Computed values

Au2Cu [P-3m1], neutral H interstitial, 27-atom cell, Au-rich by DFT (PBE) -> ΔEf 0.51 eV
Ti₂NbAl₉ [P-1, no. 2], neutral aluminum vacancy defect (site 4 of 4), 24-atom cell, from the pure elements by PET-OMAD-S (machine-learned potential) -> ΔEf 2.20 eV
TaNbC [C2/m, no. 12], neutral antisite tantalum on the niobium sublattice, under +1.5% of biaxial strain in the (11-20) plane, 24-atom cell, from the pure elements by DFT (PBE) -> ΔEf -0.16 eV
ordered ZnSe₀.₂₅Te₀.₇₅ [Amm2, no. 38], neutral antisite tellurium on the selenium sublattice, 32-atom cell, from the pure elements by PET-OMat-S (machine-learned potential) -> ΔEf 0.33 eV
ordered WS₁.₅Se₀.₅ [P-6m2, no. 187], neutral sulfur vacancy defect (site 3 of 3), 36-atom cell, from the pure elements by MACE-MPA-0+D3(BJ) (machine-learned potential) -> ΔEf 3.42 eV
InF₃ [R-3c, no. 167], neutral oxygen interstitial, 32-atom cell, In-rich by DFT-LDA (remark: doubtful: it includes the strain energy of another functional's geometry) -> ΔEf 1.88 eV
KScSTe [R3m, no. 160], neutral interstitial scandium, 28-atom cell, from the pure elements by PET-OMat-S (machine-learned potential) -> ΔEf 1.96 eV
WGeSi [Amm2, no. 38], neutral antisite silicon on the germanium sublattice (next to 2 Ge, 3 Si and 5 W), 24-atom cell, from the pure elements by r2SCAN+SOC (remark: doubtful: it includes the strain energy of another functional's geometry) -> ΔEf -0.63 eV
NbSe2, neutral Se-on-Nb antisite in a sheet, 36-atom cell, Se-rich by DFT (PBE) -> ΔEf 0.99 eV
half-Heusler ScNiSb, neutral interstitial scandium, 24-atom cell, from the pure elements by r2SCAN meta-GGA -> ΔEf 2.83 eV
In4BAs2Sb3 [Cm], neutral In vacancy (next to 1 As and 3 Sb), 30-atom cell, from the pure elements by DFT (PBEsol) -> ΔEf 1.10 eV
CoNiGe₄ [R-3m, no. 166], neutral cobalt vacancy defect, 24-atom cell, from the pure elements by DFT (PBE) (remark: doubtful: it includes the strain energy of another functional's geometry) -> ΔEf 0.90 eV
cristobalite-like BPO₄, neutral boron vacancy defect, 30-atom cell, from the pure elements by r2SCAN meta-GGA -> ΔEf 11.93 eV
inverse spinel MgGa₂O₄ [Imma, no. 74], neutral antisite gallium on the magnesium sublattice, 28-atom cell, from the pure elements by SevenNet-l3i5 (machine-learned potential) -> ΔEf 3.08 eV
Ti₄CN₃ [Cmmm, no. 65], neutral nitrogen vacancy defect (site 1 of 2), 32-atom cell, from the pure elements by DFT (PBE) -> ΔEf 2.22 eV
RhAl₅ [Amm2, no. 38], neutral rhodium vacancy defect, 36-atom cell, Rh-rich by DFT (PBE) (remark: doubtful: it includes the strain energy of another functional's geometry) -> ΔEf 2.66 eV